{"compound": "tetragonal WGeSi", "space_group": "I4mm", "method": "PBEsol", "density of states within about 0.2 eV of the Fermi energy [states/eV per atom]": 0.160, "mean Fermi velocity ⟨vF⟩ [10⁵ m/s]": 4.934}
{"compound": "orthorhombic BiSeCl", "space_group": "Pnma", "system": "(010) face, film 4.2 angstroms in thickness", "method": "PBEsol+D3(BJ)", "remark": "doubtful: it includes the strain energy of another functional's geometry", "surface energy [J/m^2]": 0.46}
{"compound": "tetragonal BaSr2Ti3O9", "space_group": "P4/mmm", "system": "neutral Va_O (site 4 of 4), periodic cell with 30 atoms", "method": "PBEsol", "remark": "doubtful: the moment doesn't fit the electron count, so bands are partly filled on this k-mesh", "net spin magnetisation per cell [μ_B]": 1.011, "largest on-site spin moment [μ_B]": 0.165}
{"compound": "LaEuVPO8", "space_group": "I-4m2", "method": "PET-OMat-S (machine-learned potential)", "θD^el [K]": 367.9}
{"compound": "Ca3SSe2", "space_group": "P-6m2", "system": "(11-20) surface, 10.2 Å film", "method": "revPBE+D3(BJ)", "calculated energy band gap [eV]": 2.24}
{"compound": "rhombohedral GaS", "space_group": "R3m", "system": "sheet, 1-layer-thick film", "method": "PBE+D3(BJ)", "VBM depth below vacuum [eV]": 6.31, "measured": "GaS (P63/mmc): ionisation energy 6.5 eV"}
{"compound": "orthorhombic MgCl2", "space_group": "Pmma", "system": "sheet, 2-layer", "method": "HSE06", "EA [eV]": 2.61}
{"compound": "orthorhombic Ru3Ni", "space_group": "Cmc21", "method": "r²SCAN", "calculated energy band gap [eV]": 0.00}
{"compound": "rock-salt ScN", "space_group": "Fm-3m", "system": "(001) face, film 11.3 angstroms in thickness", "method": "PBE", "surface energy [J/m^2]": 1.18}
{"compound": "tetragonal Na2CdSnS4", "space_group": "I-42m", "system": "(001) face, film 16.4 angstroms in thickness", "method": "r²SCAN", "EA [eV]": 5.53}
{"compound": "orthorhombic CsKTe3", "space_group": "Cmc21", "method": "PET-OMat-S (machine-learned potential)", "remark": "without LO-TO splitting", "highest optical phonon frequency at Γ [cm⁻¹]": 156}
{"compound": "HfSnSSe3", "space_group": "P3m1", "system": "neutral S vacancy, 24-atom cell, from the pure elements", "method": "SevenNet-0+D3(BJ) (machine-learned potential)", "E_f [eV]": 3.58}
{"compound": "GeBiSbTe4", "space_group": "R3m", "system": "sheet, 1 layer", "method": "r2SCAN+rVV10", "remark": "doubtful", "VBM depth below vacuum [eV]": 4.83}
{"compound": "tetragonal Na2Zn", "space_group": "I4/mcm", "system": "(101) face, film 9.0 angstroms in thickness", "method": "PBE", "work function [eV]": 2.74}
{"compound": "GaAl3N3P", "space_group": "P3m1", "system": "(11-20) surface, 6.6 Å film", "method": "PBE", "VBM depth below vacuum [eV]": 4.96}
{"compound": "L12 Pd3Fe", "method": "r²SCAN", "net spin moment [μB/atom]": 1.11, "measured": "saturation moment per atom 1.06 μB (Cu3Au type, 300 K)"}